Simulation summary

compound, system, theory, remark, shortest O-Au bond length between adsorbate and surface [Å], largest-magnitude change in O-H bond length on adsorption (signed) [Å]
H2O(ads) on clean Au(111), "non-dissociative adsorption, θ = 0.86 nm⁻²", r2SCAN+rVV10, the real surface's reconstruction is left out, 2.64, 0.005